Relaxed structures from a DFT study of Bi on P's site at the In core of the 90° Shockley partial in InP (F-43m)

They can include metastable forms and reference structures, such as a clean host or a free molecule. Learned potentials proposed many of the starting structures, and made any amorphous part.

The defect in the dipole's cell (BiIn288P287, charge +2), relaxed in r2SCAN:
576
Lattice="20.4103 -20.5032 0.021 22.9027 20.5032 -0.0398 0 0 16.707" pbc="T T T"
In 25.902 -13.209 0.021
P 11.418 -10.69 0.014
P 25.877 -10.661 0.014
In 13.843 -9.822 0.013
In 21.088 -9.826 0.004
In 28.274 -9.81 0.026
P 28.299 -7.259 0.015
P 13.89 -7.249 0.015
In 16.325 -6.399 0.005
In 23.542 -6.402 0.001
In 30.698 -6.421 0.025
P 30.777 -3.857 0.007
P 37.695 -3.922 -0.005
P 16.457 -3.833 0.011
In 18.914 -2.992 0.002
P 19.33 -0.453 0.004
P 36.886 2.933 -0.012
P 22.066 2.986 -0.006
P 15.016 3.13 0
In 17.401 3.922 -0.003
In 24.487 3.862 -0.013
P 31.884 6.347 0.032
P 24.596 6.416 -0.009
P 17.447 6.459 0.009
In 34.309 7.23 -0.014
In 12.658 7.296 -0.016
In 19.843 7.294 -0.005
In 27.019 7.257 -0.005
P 12.648 9.826 -0.008
P 19.844 9.841 0.002
P 27.049 9.818 -0.013
In 15.047 10.65 0.034
In 22.24 10.698 -0.014
In 29.469 10.664 0
P 29.434 13.23 -0.027
P 22.185 13.255 -0.023
In 17.394 14.036 -0.007
In 14.582 0.619 0.142
In 31.869 3.769 0.105
P 15.006 13.193 0.088
In 33.182 -3.082 0.284
P 33.933 -0.613 0.893
In 12.078 0.701 1.392
P 36.006 -0.627 1.733
P 12.709 -3.719 2.037
P 30.04 -0.497 2
P 22.968 -0.44 2.031
In 25.402 0.444 1.977
In 40.885 0.447 2.017
P 11.461 3.118 2.014
In 13.816 4.023 2.045
P 20.848 16.651 2.048
In 23.235 17.515 2.035
P 22.897 20.066 2.005
P 17.643 -17.51 2.081
In 20.052 -16.652 2.083
P 19.92 -14.098 2.089
P 27.103 -14.084 2.096
In 15.03 -13.278 2.1
In 22.323 -13.244 2.091
P 15.035 -10.698 2.107
P 22.286 -10.687 2.09
P 29.453 -10.686 2.106
In 31.854 -9.876 2.096
In 10.214 -9.801 2.105
In 17.462 -9.838 2.093
In 24.683 -9.821 2.099
P 17.516 -7.271 2.095
P 24.716 -7.267 2.09
P 31.84 -7.345 2.096
P 10.225 -7.215 2.089
In 19.943 -6.418 2.09
In 27.114 -6.416 2.095
In 12.66 -6.318 2.068
P 20.097 -3.857 2.087
P 27.219 -3.859 2.076
P 5.198 -3.848 2.08
In 36.513 -3.138 2.097
In 7.619 -2.993 2.089
In 15.241 -2.951 2.087
In 22.523 -2.977 2.075
In 29.616 -3.037 2.092
P 7.222 -0.438 2.125
P 15.804 -0.429 2.124
In 4.768 0.422 2.083
In 18.228 0.435 2.113
P 4.424 2.97 2.069
P 18.488 2.988 2.096
P 25.711 2.99 2.058
In 35.547 3.71 2.073
In 28.166 3.818 2.067
In 6.79 3.874 2.061
In 20.896 3.854 2.086
P 35.509 6.306 2.064
P 21.001 6.41 2.086
P 28.241 6.383 2.076
P 13.854 6.539 2.088
In 30.677 7.22 2.125
In 9.079 7.277 2.092
In 16.267 7.303 2.096
In 23.404 7.276 2.081
P 16.253 9.839 2.118
P 23.43 9.834 2.077
P 30.701 9.801 2.089
In 18.647 10.682 2.092
In 25.841 10.682 2.074
P 18.591 13.23 2.091
P 25.798 13.244 2.06
In 20.979 14.095 2.07
In 28.212 14.092 2.062
In 34.223 -6.527 2.223
P 33.035 2.878 2.245
P 34.163 -3.992 2.407
In 32.347 0.412 2.642
P 39.579 -0.435 4.027
In 28.824 0.426 4.037
In 37.094 0.425 3.977
P 3.576 -0.462 4.14
P 26.437 -0.438 4.128
In 1.161 0.434 4.133
In 21.833 0.436 4.141
In 8.479 0.55 4.141
P 36.858 2.967 4.14
In 39.298 3.833 4.12
In 24.508 3.853 4.149
In 24.576 14.087 4.149
P 24.441 16.644 4.129
In 19.642 17.529 4.123
P 21.25 -17.521 4.172
In 23.646 -16.661 4.176
P 16.281 -14.111 4.178
P 23.516 -14.11 4.18
In 18.699 -13.251 4.174
In 25.906 -13.251 4.185
P 11.418 -10.698 4.191
P 18.675 -10.69 4.179
P 25.858 -10.702 4.183
In 28.25 -9.865 4.189
In 13.827 -9.781 4.184
In 21.088 -9.836 4.178
P 21.135 -7.276 4.176
P 28.245 -7.327 4.183
P 13.85 -7.19 4.184
In 30.656 -6.585 4.193
In 8.976 -6.375 4.181
In 16.308 -6.397 4.177
In 23.54 -6.406 4.176
P 30.635 -4.064 4.166
P 37.706 -3.895 4.197
P 8.946 -3.799 4.165
P 16.435 -3.834 4.176
P 23.679 -3.849 4.166
In 3.942 -3.011 4.168
In 11.437 -3.018 4.177
In 18.904 -2.986 4.17
In 26.085 -2.983 4.162
P 19.415 -0.459 4.162
Bi 11.492 -0.162 4.21
In 14.713 0.584 4.177
P 29.356 2.943 4.18
P 7.977 3.047 4.16
P 22.089 2.987 4.16
P 14.891 3.112 4.175
In 10.353 3.892 4.179
In 17.328 3.876 4.177
P 31.879 6.34 4.238
P 10.289 6.441 4.174
P 17.416 6.426 4.187
P 24.609 6.411 4.162
In 34.31 7.218 4.159
In 12.658 7.331 4.179
In 19.818 7.268 4.173
In 27.028 7.259 4.162
P 19.832 9.82 4.177
P 27.059 9.823 4.16
P 12.64 9.86 4.182
In 15.054 10.636 4.215
In 22.229 10.682 4.167
In 29.479 10.676 4.17
P 22.175 13.238 4.158
P 29.458 13.248 4.15
In 17.396 14.055 4.185
In 31.852 3.762 4.328
P 15.026 13.171 4.265
In 32.922 -3.121 4.487
P 32.248 -0.633 5.123
P 30.17 -0.631 5.947
P 36.13 -0.5 6.124
P 7.22 -0.446 6.144
In 40.815 0.433 6.123
P 22.843 20.064 6.147
In 29.578 -3.123 6.239
In 7.616 -2.997 6.236
P 15.808 -0.431 6.223
In 4.771 0.423 6.197
In 18.234 0.434 6.219
In 25.348 0.458 6.246
P 4.429 2.971 6.236
In 28.128 3.846 6.242
In 20.902 3.851 6.244
P 35.56 6.394 6.249
In 25.843 10.675 6.249
P 25.797 13.237 6.238
In 20.975 14.099 6.243
In 28.211 14.085 6.238
P 20.835 16.655 6.216
In 23.222 17.516 6.212
P 17.61 -17.519 6.251
In 20.026 -16.66 6.252
P 19.906 -14.105 6.265
P 27.107 -14.086 6.272
In 22.311 -13.25 6.265
In 15.074 -13.232 6.267
P 15.052 -10.664 6.263
P 22.277 -10.693 6.269
P 29.455 -10.681 6.276
In 31.854 -9.862 6.303
In 10.216 -9.802 6.283
In 17.477 -9.821 6.267
In 24.675 -9.832 6.266
P 17.522 -7.259 6.261
P 24.704 -7.279 6.266
P 31.842 -7.326 6.305
P 10.226 -7.216 6.275
In 19.948 -6.412 6.262
In 27.103 -6.446 6.271
In 12.657 -6.309 6.3
P 5.196 -3.855 6.256
P 20.097 -3.853 6.255
P 27.184 -3.894 6.262
P 12.7 -3.71 6.328
In 15.234 -2.95 6.263
In 22.523 -2.977 6.256
In 36.507 -3.046 6.27
P 22.934 -0.437 6.259
P 18.493 2.987 6.252
P 25.685 2.999 6.251
P 11.454 3.115 6.345
In 35.644 3.835 6.271
In 6.798 3.87 6.268
In 13.811 4.014 6.307
P 21.003 6.408 6.259
P 28.229 6.404 6.259
P 13.852 6.53 6.267
In 30.663 7.245 6.305
In 9.081 7.279 6.255
In 16.262 7.3 6.281
In 23.408 7.269 6.25
P 16.251 9.836 6.304
P 23.431 9.827 6.254
P 30.697 9.817 6.266
In 18.647 10.67 6.266
P 18.596 13.216 6.264
In 34.235 -6.519 6.37
P 33.223 2.936 6.426
P 34.189 -3.978 6.483
In 33.849 0.462 6.812
In 12.064 0.722 7.069
In 29.122 0.433 8.189
In 37.367 0.401 8.16
In 14.595 0.619 8.213
P 21.235 -17.524 8.334
In 23.628 -16.66 8.336
P 23.52 -14.103 8.346
In 25.903 -13.213 8.345
P 37.694 -3.923 8.348
P 16.455 -3.834 8.337
P 23.687 -3.84 8.347
In 3.951 -2.994 8.346
In 18.912 -2.992 8.341
In 26.094 -2.96 8.342
P 19.329 -0.453 8.332
P 39.756 -0.453 8.263
P 3.563 -0.447 8.274
P 26.631 -0.433 8.259
In 1.127 0.425 8.278
In 8.131 0.413 8.336
In 21.747 0.44 8.331
P 36.885 2.932 8.339
P 22.065 2.986 8.339
P 29.39 2.972 8.308
In 39.299 3.848 8.316
In 24.487 3.861 8.337
P 24.596 6.415 8.346
In 34.309 7.23 8.344
In 27.018 7.255 8.349
P 27.049 9.816 8.343
In 22.238 10.695 8.343
P 29.433 13.227 8.333
P 22.179 13.251 8.334
In 17.393 14.035 8.349
In 24.582 14.098 8.326
P 24.448 16.655 8.303
In 19.641 17.495 8.313
P 16.284 -14.097 8.359
In 18.702 -13.241 8.357
P 11.419 -10.69 8.376
P 18.674 -10.679 8.36
P 25.877 -10.664 8.351
In 13.841 -9.818 8.361
In 21.088 -9.826 8.357
In 28.273 -9.812 8.356
P 21.132 -7.265 8.356
P 28.299 -7.26 8.359
P 13.887 -7.244 8.352
In 8.944 -6.405 8.358
In 16.324 -6.399 8.352
In 23.542 -6.402 8.354
In 30.698 -6.421 8.38
P 30.778 -3.858 8.362
P 8.847 -3.844 8.351
In 11.265 -2.948 8.39
P 7.939 2.983 8.356
P 15.02 3.13 8.351
In 17.402 3.923 8.352
In 10.266 3.965 8.401
P 31.884 6.347 8.39
P 10.249 6.493 8.371
P 17.447 6.459 8.363
In 12.655 7.289 8.37
In 19.842 7.293 8.352
P 12.647 9.821 8.362
P 19.842 9.84 8.357
In 15.045 10.648 8.396
In 29.469 10.662 8.355
P 15.005 13.191 8.445
In 31.869 3.769 8.462
In 33.183 -3.082 8.639
P 10.496 -0.481 8.638
P 33.936 -0.612 9.248
P 36.009 -0.626 10.087
P 15.692 -0.393 10.314
In 25.375 0.443 10.342
P 17.637 -17.511 10.43
In 20.046 -16.651 10.43
P 19.919 -14.097 10.439
P 27.076 -14.061 10.434
In 22.323 -13.244 10.437
P 22.286 -10.687 10.441
In 17.462 -9.828 10.449
In 24.684 -9.824 10.441
P 24.716 -7.269 10.44
P 10.225 -7.205 10.447
In 19.94 -6.408 10.446
In 27.113 -6.416 10.44
In 12.667 -6.347 10.418
P 27.219 -3.86 10.428
P 5.199 -3.847 10.444
P 12.741 -3.761 10.371
P 20.083 -3.845 10.443
In 22.514 -2.975 10.43
In 29.616 -3.036 10.445
In 7.606 -2.931 10.443
In 15.24 -2.933 10.402
P 30.043 -0.497 10.358
P 22.928 -0.434 10.406
In 4.641 0.425 10.41
In 18.142 0.438 10.391
In 40.876 0.445 10.367
P 4.374 2.979 10.413
P 18.495 2.982 10.438
P 25.703 2.988 10.413
In 35.55 3.71 10.428
In 28.161 3.817 10.422
In 6.733 3.897 10.407
In 13.817 3.895 10.442
In 20.9 3.851 10.433
P 35.513 6.305 10.419
P 21.001 6.407 10.44
P 28.24 6.384 10.432
In 9.04 7.328 10.434
In 23.404 7.274 10.436
P 23.431 9.832 10.433
P 30.701 9.805 10.445
In 18.634 10.665 10.447
In 25.842 10.683 10.43
P 18.584 13.216 10.445
P 25.8 13.243 10.417
In 20.97 14.087 10.425
In 28.213 14.098 10.42
P 20.839 16.644 10.403
In 23.224 17.513 10.39
P 22.884 20.065 10.352
In 15.034 -13.278 10.45
P 15.039 -10.698 10.453
P 29.439 -10.645 10.454
In 31.852 -9.872 10.458
In 10.211 -9.793 10.466
P 17.511 -7.256 10.452
P 31.841 -7.341 10.453
In 36.514 -3.137 10.451
P 7.033 -0.421 10.456
P 11.423 3.062 10.475
P 13.834 6.439 10.452
In 30.675 7.223 10.481
In 16.237 7.263 10.452
P 16.241 9.808 10.473
In 34.223 -6.526 10.579
P 33.037 2.878 10.6
P 34.164 -3.99 10.762
In 10.867 0.599 10.919
In 32.349 0.413 10.997
In 37.099 0.426 12.334
P 39.586 -0.434 12.389
In 28.818 0.425 12.39
In 8.4 0.607 12.392
P 21.226 -17.521 12.525
In 23.617 -16.653 12.527
P 16.285 -14.109 12.532
P 23.503 -14.103 12.533
In 18.704 -13.248 12.529
In 25.89 -13.238 12.533
P 11.422 -10.698 12.544
P 18.678 -10.686 12.532
P 25.849 -10.691 12.535
In 13.837 -9.795 12.535
In 21.092 -9.834 12.531
In 28.236 -9.842 12.541
P 21.135 -7.273 12.53
P 28.241 -7.309 12.536
P 13.863 -7.208 12.533
In 30.654 -6.578 12.546
In 16.303 -6.363 12.531
In 23.542 -6.409 12.529
In 9.018 -6.277 12.531
P 30.636 -4.059 12.519
P 23.674 -3.851 12.519
P 16.412 -3.786 12.528
P 9.04 -3.66 12.509
In 3.932 -3.001 12.52
In 11.604 -3.002 12.539
In 18.887 -2.966 12.523
In 26.081 -2.989 12.515
P 3.52 -0.46 12.504
P 12.431 -0.544 12.535
P 19.272 -0.421 12.518
P 26.429 -0.442 12.481
In 1.122 0.432 12.496
In 21.733 0.436 12.497
In 14.779 0.46 12.517
P 29.353 2.942 12.533
P 14.948 3.004 12.528
P 22.078 2.982 12.515
P 36.863 2.967 12.495
P 7.88 3.121 12.514
In 39.302 3.834 12.475
In 17.348 3.858 12.53
In 24.501 3.851 12.504
In 10.233 4.039 12.489
P 17.411 6.407 12.54
P 24.612 6.413 12.516
P 10.249 6.553 12.529
In 34.312 7.218 12.513
In 12.662 7.312 12.527
In 19.812 7.26 12.527
In 27.033 7.271 12.516
P 12.645 9.845 12.534
P 19.828 9.812 12.53
P 27.075 9.84 12.513
In 22.224 10.678 12.521
In 29.497 10.712 12.524
P 22.172 13.234 12.512
P 29.5 13.296 12.503
In 17.396 14.052 12.539
In 24.573 14.087 12.502
P 24.434 16.642 12.483
In 19.64 17.529 12.478
P 37.705 -3.897 12.552
P 31.879 6.34 12.592
In 15.054 10.631 12.567
P 15.027 13.166 12.619
In 31.85 3.762 12.682
In 32.923 -3.117 12.84
P 32.249 -0.631 13.476
P 30.17 -0.63 14.298
In 11.292 0.603 14.426
P 36.132 -0.498 14.48
P 7.184 -0.386 14.458
In 4.748 0.436 14.538
In 40.82 0.434 14.492
P 22.849 20.066 14.533
P 17.611 -17.518 14.611
In 20.027 -16.66 14.616
P 19.908 -14.105 14.623
P 27.08 -14.044 14.638
In 22.314 -13.251 14.627
In 15.079 -13.233 14.622
P 15.056 -10.665 14.621
P 22.278 -10.694 14.625
P 29.443 -10.634 14.634
In 31.854 -9.854 14.645
In 10.213 -9.797 14.628
In 17.477 -9.811 14.618
In 24.676 -9.835 14.628
P 24.704 -7.281 14.622
P 10.224 -7.207 14.62
P 17.518 -7.244 14.611
In 19.946 -6.403 14.614
In 27.103 -6.446 14.631
P 27.184 -3.894 14.616
P 5.221 -3.832 14.597
P 20.084 -3.842 14.606
In 29.577 -3.121 14.592
In 22.514 -2.977 14.607
In 36.508 -3.044 14.624
In 7.634 -2.927 14.573
P 22.897 -0.433 14.593
In 25.322 0.455 14.588
P 4.392 2.981 14.591
P 18.499 2.982 14.618
P 25.678 2.997 14.604
P 11.411 3.112 14.57
In 20.906 3.85 14.604
In 28.122 3.846 14.594
In 35.647 3.835 14.625
In 6.739 3.92 14.612
In 13.833 3.91 14.612
P 13.835 6.449 14.607
P 21.004 6.407 14.612
P 28.228 6.404 14.612
P 35.564 6.393 14.601
In 9.044 7.339 14.617
In 16.24 7.266 14.631
In 23.409 7.271 14.602
P 23.437 9.831 14.605
P 30.697 9.822 14.618
In 18.637 10.657 14.619
In 25.848 10.684 14.6
P 18.592 13.205 14.617
P 25.81 13.247 14.587
In 20.971 14.095 14.596
In 28.224 14.107 14.584
P 20.833 16.652 14.57
In 23.219 17.517 14.566
P 31.843 -7.319 14.654
In 34.236 -6.516 14.721
In 12.669 -6.36 14.653
P 12.749 -3.775 14.695
In 15.244 -2.926 14.654
P 15.686 -0.383 14.736
In 18.143 0.438 14.653
In 30.661 7.248 14.656
P 16.241 9.809 14.654
P 34.19 -3.975 14.836
P 33.225 2.936 14.778
In 33.849 0.462 15.166
P 10.497 -0.507 16.52
In 29.122 0.433 16.535
In 37.367 0.402 16.518
P 39.755 -0.453 16.625
P 26.631 -0.434 16.593
In 8.136 0.455 16.65
P 21.243 -17.525 16.699
In 23.636 -16.662 16.71
P 16.285 -14.096 16.717
P 23.522 -14.105 16.714
In 18.703 -13.241 16.712
P 18.674 -10.679 16.709
P 21.132 -7.266 16.705
In 8.945 -6.408 16.71
P 8.851 -3.844 16.684
P 23.687 -3.841 16.694
In 3.964 -2.985 16.686
In 11.28 -2.989 16.681
In 26.094 -2.96 16.695
P 3.622 -0.432 16.667
In 1.166 0.427 16.656
In 21.748 0.44 16.688
P 7.937 3.011 16.672
P 29.39 2.971 16.658
In 39.3 3.848 16.674
In 10.27 3.977 16.676
P 10.252 6.501 16.683
In 24.588 14.104 16.674
P 24.459 16.663 16.651
In 19.642 17.495 16.668
